* alpha-Al₂O₃, oxygen divacancy, net spin 0 μB at charge +2 and 1 μB at charge +1: HISS (remark: this method missed its lab check) ε(+/2+) − Ev 4.46 eV, Ec − ε(+/2+) 4.98 eV